First-principles data

silicon-I, antimony at a substitutional site neighboring a nitrogen interstitial, charge +1, spin 1/2, about Cs symmetry, nucleus: Si with 1 N at 1.77 Å and 3 Si at 2.33 to 2.44 Å, 3.04 Å from the atom with the most spin; PBEsol on HSE06 geometries (remark: sensitive to the k-mesh); net spin on the atom (in its Voronoi cell): 0.018 electrons
monoclinic hafnium oxide, sulfur substituting for oxygen, charge +1, spin 1/2, on the O site with 3 Hf at a mean 2.08 Å, about C1 symmetry, nucleus: Hf with 6 O at 2.06 to 2.17 Å and 1 S at 2.44 Å, 2.44 Å from the atom with the most spin; DD-PBE0 on HSE06 geometries (remark: this charge is never the stable one); net spin on the atom (in its Voronoi cell): -0.002 electrons
4H-silicon carbide, boron substituting for carbon neighboring a carbon interstitial, 4H polytype, charge 0, spin 1/2, on the quasi-cubic site of C, about Cs symmetry, nucleus: C with 1 B at 1.39 Å and 2 Si at 1.77 Å, with the most spin; r²SCAN on HSE06 geometries (remark: this charge is never the stable one); net spin on the atom (in its Voronoi cell): 0.460 electrons
α-quartz silica (P3₂21, no. 154), magnesium substituting for silicon neighboring nitrogen substituting for oxygen, charge +2, spin 1/2, about C1 symmetry, nucleus: Si with 4 O at 1.60 to 1.69 Å, 2.65 Å from the atom with the most spin; hybrid DFT (HSE06); net spin on the atom (in its Voronoi cell): 0.023 electrons; net s spin on the atom (in its PAW sphere): 0.009 electrons; net p spin on the atom (in its PAW sphere): 0.015 electrons; net d spin on the atom (in its PAW sphere): 0.004 electrons